Calculated properties

formula	symmetry	system	method	remark	result
2H-YCuO2	-	scandium dopant on an yttrium site (Sc(Y)), substitution level 1/8	r2SCAN	-	length of lattice vector a 3.495 angstrom; lattice constant c 11.33 angstrom; ⟨d⟩ from the doped site to its 6 NNs 2.164 angstrom; change in average atomic volume -2.156 %
ordered Cs0.5K0.5InI2	#10	neutral indium-site vacancy (V(In)) (site 2 of 2), supercell of 32 atoms	DD-RSH-CAM	-	total spin moment per cell 1 Bohr magnetons; maximum site-projected spin moment 0.186 Bohr magnetons
VFeIrRh	I-4m2	neutral Fe-on-Rh antisite, 32-atom cell	r2SCAN	doubtful	N(E) within ~0.4 eV of EF 0.756 states/eV per atom; spin polarization near EF -3.91 %; total spin moment per cell 2.061 Bohr magnetons; maximum site-projected spin moment 3.161 Bohr magnetons
scheelite ScVO4 (101) surface	-	film thickness 8.8 Å	r2SCAN	-	specific surface energy 0.94 J/m2
Sc3GaO6	#148	tin dopant on a gallium site (Sn(Ga)) (site 1 of 2), substitution level 1/4	PET-OMat-S (machine-learned potential)	-	substitutional energy 1.78 eV
BaPdZnSb2 (110) surface	#129	film thickness 4.8 Å	HSE03+SOC	doubtful	N(E) within ~0.2 eV of EF 0.593 states/eV per atom
LaAl3O6	C2/c	-	HSE06	-	formation energy from the elements -3.22 eV/atom
Ge3C2 (110) surface	#44	film thickness 4.9 Å	LDA	doubtful: it includes the strain energy of another functional's geometry	specific surface energy 1.97 J/m2